{"compound": "Hf2CSn MAX phase", "space_group": "P63/mmc", "system": "Y substituting for Hf, 25% Y", "method": "PBEsol", "density of states within about 0.4 eV of the Fermi level [states/eV per atom]": 0.333}
{"compound": "MnRuAs (manganese ruthenium arsenide)", "space_group": "P-62m", "method": "PBE+rVV10L", "density of states within about 0.4 eV of the Fermi level [states/eV per atom]": 0.571, "spin polarisation near the Fermi level [%]": -28.80, "largest spin moment on one atom [μB]": 3.591}
{"compound": "Si2CGe", "space_group": "R3m", "system": "neutral germanium vacancy defect (Vac(Ge)) (site 2 of 2), 32-atom cell", "method": "GFN1-xTB (tight binding)", "remark": "doubtful: the average over energy may be far from the value at the Fermi level itself, and can even change the other way", "density of states within about 0.4 eV of the Fermi level [states/eV per atom]": 0.224}
{"compound": "ZrTaTe4 (zirconium tantalum telluride)", "space_group": "P-3m1", "system": "bromine atom occupying a tellurium lattice site (Br(Te)) (next to 3 Zr), 25% Br", "method": "r²SCAN", "density of states within about 0.4 eV of the Fermi level [states/eV per atom]": 0.513}
{"compound": "ZrWC (zirconium tungsten carbide)", "space_group": "P3m1", "system": "hafnium atom occupying a zirconium lattice site (Hf(Zr)), 1 in 9", "method": "PBEsol", "density of states within about 0.4 eV of the Fermi level [states/eV per atom]": 0.565}
{"compound": "Fe3Si (triiron silicide)", "space_group": "Fm-3m", "method": "PBE", "density of states within about 0.4 eV of the Fermi level [states/eV per atom]": 0.815, "largest spin moment on one atom [μB]": 2.346, "measured": "ordered moment = 2.23 μB (DO3, for Fe, D site, 8 nearest Fe neighbours, neutron diffraction)"}
{"compound": "Mn2Co21B6 (manganese cobalt boride)", "space_group": "Fm-3m", "method": "PBE", "density of states within about 0.4 eV of the Fermi level [states/eV per atom]": 1.141, "spin polarisation near the Fermi level [%]": -23.08, "largest spin moment on one atom [μB]": 2.390}
{"compound": "MoSi3C4", "space_group": "Cm", "method": "PBE", "density of states within about 0.4 eV of the Fermi level [states/eV per atom]": 0.233}
{"compound": "epsilon-FeSi-type nickel monosilicide", "method": "optB86b-vdW", "density of states within about 0.4 eV of the Fermi level [states/eV per atom]": 0.356}
{"compound": "Cu-Al compound Cu2Al3", "space_group": "P-3m1", "system": "neutral carbon in an interstitial position (C(i)), 30-atom cell", "method": "PBE", "density of states within about 0.4 eV of the Fermi level [states/eV per atom]": 0.291}
{"compound": "LaIrGe3 (lanthanum iridium germanide)", "space_group": "I4mm", "method": "r²SCAN", "density of states within about 0.4 eV of the Fermi level [states/eV per atom]": 0.299}
{"compound": "NaAlGe (sodium aluminum germanide)", "space_group": "P4/nmm", "method": "r²SCAN", "density of states within about 0.4 eV of the Fermi level [states/eV per atom]": 0.109}
{"compound": "ordered Ba0.5Sr0.5RuO3", "space_group": "Imm2", "system": "neutral ruthenium vacancy defect (Vac(Ru)), 30-atom cell", "method": "r²SCAN", "density of states within about 0.4 eV of the Fermi level [states/eV per atom]": 0.217, "spin polarisation near the Fermi level [%]": -19.86, "net spin moment of the cell [μB]": 11.97, "largest spin moment on one atom [μB]": 1.340}
{"compound": "Au2SiPSb", "space_group": "Amm2", "method": "PBE", "density of states within about 0.4 eV of the Fermi level [states/eV per atom]": 0.388}
{"compound": "L21 MnNi2In", "system": "neutral nickel vacancy defect (Vac(Ni)), 32-atom cell", "method": "PBE", "density of states within about 0.4 eV of the Fermi level [states/eV per atom]": 0.664, "spin polarisation near the Fermi level [%]": -27.35, "net spin moment of the cell [μB]": 34.54, "largest spin moment on one atom [μB]": 3.654}
{"compound": "Ba-Mg-Al compound BaMg2Al2", "space_group": "Cm", "system": "silicon atom occupying an aluminum lattice site (Si(Al)) (next to 3 Al and 3 Mg), 1 in 12", "method": "PBE", "density of states within about 0.4 eV of the Fermi level [states/eV per atom]": 0.527}
{"compound": "body-centered tetragonal indium", "system": "substitutional germanium (Ge(In)), 1 in 27", "method": "PBE", "density of states within about 0.4 eV of the Fermi level [states/eV per atom]": 0.389}
{"compound": "InAlBAs3", "space_group": "P3m1", "system": "Cd substituting for In, 1 in 4", "method": "PBE", "density of states within about 0.4 eV of the Fermi level [states/eV per atom]": 0.108}
{"compound": "TiSSe", "space_group": "P3m1", "system": "tellurium atom occupying a selenium lattice site (Te(Se)), 1 in 9", "method": "r²SCAN", "density of states within about 0.4 eV of the Fermi level [states/eV per atom]": 0.233}
{"compound": "ordered Cd2.5Zn0.5PAs", "space_group": "Cmmm", "method": "PBE+D3", "density of states within about 0.4 eV of the Fermi level [states/eV per atom]": 0.083}
{"compound": "MnNiP (manganese nickel phosphide)", "space_group": "P-62m", "method": "PBEsol", "density of states within about 0.4 eV of the Fermi level [states/eV per atom]": 0.647, "largest spin moment on one atom [μB]": 2.139}
{"compound": "ScTaRu2Si2 (scandium tantalum ruthenium silicide)", "space_group": "Pmn2_1", "system": "neutral tantalum on the ruthenium site (Ta(Ru)) (site 1 of 2), 24-atom cell", "method": "PBE", "density of states within about 0.4 eV of the Fermi level [states/eV per atom]": 0.586}
{"compound": "Pt2Bi3Sb", "space_group": "R-3", "method": "PBE", "density of states within about 0.4 eV of the Fermi level [states/eV per atom]": 0.300}
{"compound": "HfTi2N3 (hafnium titanium nitride)", "space_group": "Immm", "system": "carbon atom occupying a nitrogen lattice site (C(N)) (site 1 of 2), 16.7% C", "method": "r²SCAN", "density of states within about 0.4 eV of the Fermi level [states/eV per atom]": 0.360}